First-principles data

Q: What does DFT-HSE06 give for the (010) surface of Ca3Zn2As4 (C2/m) (4.1 Å film) (remark: doubtful: it includes the strain energy of another functional's geometry)?
A: The specific surface energy is 0.77 J m⁻².